DFT-r2SCAN predicts that an ultrathin sheet of FeNi3S4 (remark: doubtful: it includes the strain energy of another functional's geometry) has an alloy formation energy referenced to the corresponding FeS and NiS sheets of -94.02 meV atom⁻¹.